{"compound": "Ag solute at the Σ9(114)[1-10] STGB in fcc Rh", "system": "Rh substitutional site, 1.7 Å off the boundary plane, 1 solute/1.23 nm²", "method": "r²SCAN", "remark": "this method missed its lab check", "segregation energy ΔE_seg from a bulk Rh substitutional site (negative if bound) [eV]": -0.15}